When an ordered monolayer of the alkyne C10H18 (R-C≡CH → RCC* + ½ H2, R = octyl) on unmodified cobalt (0001) (1-molecule cell, 3.81 molecules/nm²) is calculated with optB88-vdW on rev-vdW-DF2 geometries (remark: not checked against measurements; uncertain by about 0.2 μB), the FM slab spin moment difference, coated minus uncoated is -1.8 μB per molecule.